At the DFT (r2SCAN) level, Cs2O (Pnma) shows a net magnetization of 0.00 Bohr magnetons per atom.

At the r2SCAN+D4 level, beta-SbBr3 shows a ρ_calc of 4.35 g/cc and an energy above the convex hull of competing phases of -257 meV/atom. Experimentally, SbBr3 (phase not stated) has a density of 4.35 g/cm³ (298 K).

According to DFT (r2SCAN), orthorhombic magnesium manganese nitride MgMnN2 (Pnma) has a calculated E_gap of 0.22 eV.

At the DFT (r2SCAN) level, trigonal europium gallium tin hydride EuGaSnH (P3m1) shows an absolute H-induced volumetric strain relative to the emptied crystal of 3.7 %.

According to DFT (PBE), cubic cesium manganese sulfide Cs3MnS4 (I-43m) has a ρ_calc of 3.27 g/cc, an energy above the convex hull of competing phases of 43 meV/atom and a crystal binding energy relative to isolated atoms of 3.20 eV per atom.

According to DFT (r2SCAN), hexagonal cesium cobalt sulfide Cs3CoS3 (P6_3/m) has a net magnetization of 0.00 Bohr magnetons per atom.

According to DFT (r2SCAN), monoclinic titanium niobium selenide Ti2Nb7Se (C2/m) has a ρ_calc of 7.61 g/cc, an energy above the convex hull of competing phases of 51 meV/atom, a crystal binding energy relative to isolated atoms of 5.92 eV per atom and a DOS(EF) of 1.05 per eV per atom.

According to DFT (PBEsol), PN2H (P212121) has a net magnetization of 0.00 Bohr magnetons per atom.